Simulation summary

According to DFT (r2SCAN), LiGdCu₂Sb₂ (P3m1) has a volume per atom of 20.1 Å3/atom.